DFT results

Formula	Case	Theory	Remark	Result
hydrolytic cleavage in water of the germanium–hydrogen bond of germanium modeled as a GeH(GeH₃)₂–H cluster	extra explicit H2O: 2, medium: pure water, mechanism: direct with no adduct	LC-ωPBE-D3(BJ)/SMD//B3LYP-D4	this method missed its lab check; the change with temperature is unreliable; ωB97M-V's barriers for Ge and SiGe are far above those from measured etch rates	log10 of the per-bond transition state theory rate in s⁻¹ at 80 °C in pure H2O -20.6; log10 of the per-bond transition state theory rate in s⁻¹ at 160 °C in pure H2O -15.9
bare TiN(100)	reaction [C2H3O2]* + Ru(tmm)(CO)3 → [C2H3O2]Ru(tmm)(CO)2* + CO (Ru(tmm)(CO)3 = tricarbonyl(trimethylenemethane)ruthenium) at a full inhibitor layer of acetic acid (bound by AcOH → C2H3O2* + ½ H2; 5.6 per nm²), 1.78 nm² cell	r2SCAN+rVV10	not checked against measurements; from a constrained structure, not a true saddle	ETS relative to the separated reactants 3.58 eV; activation barrier from the adsorbed state 4.07 eV
CF on amorphous HfO₂ with 6.7 OH/nm²	molecular adsorbate, areal density 0.84 nm⁻²	ωB97M-V//r2SCAN+rVV10	not checked against measurements; one small patch, and a learned potential made the glass; at best metastable, as a reacted form is lower in r2SCAN+rVV10; a bond of the surface opens	adsorption energy E_ads (negative = exothermic) -2.23 eV
amorphous InGaZnO4 of low density (4.75 g/cm³)	Zn atom (bonded to 3 O; 3.61 Å from the defect) at an O vacancy holding one H (charge +1; as H on metal; the missing O was bonded to 2 In and 1 Ga; nearest metals Ga at 1.9 Å, In at 2.4 Å, In at 2.9 Å, Zn at 3.3 Å and Zn at 4.0 Å)	LAK on r2SCAN geometries	such values missed their lab check; a learned potential made the glass	⁶⁷Zn quadrupole coupling C_Q (eQV_zz/h) 49.2 MHz